Calculated properties

Compound & Space group & System & Functional & Remark & Result \\
\hline
monoclinic O$_2$Zr & P2$_1$/c & substitutional gallium on the zirconium site adjacent to substitutional carbon on the oxygen site, charge +1, at a 3-fold site of O, C1 symmetry & HSE06 at r2SCAN's lattice & the structure may be metastable in r2SCAN & mean distance from C to 2 O neighbours (for the defect's C) 1.422 Å \\
bixbyite In$_2$O$_3$ & - & substitutional gallium on the indium site adjacent to substitutional carbon on the oxygen site, charge +4, C1 symmetry & HSE06 at r2SCAN's lattice & the defect has a further local mode, which wasn't calculated & mean distance from C to 2 O neighbours (for the defect's C) 1.263 Å \\
ferroelectric orthorhombic HfO$_2$ & - & substitutional magnesium on the hafnium site adjacent to substitutional carbon on the oxygen site, charge +2, at a 3-fold site of O, C1 symmetry & r²SCAN & - & mean distance from C to 2 O neighbours (for the defect's C) 1.310 Å; net spin moment 0 μB \\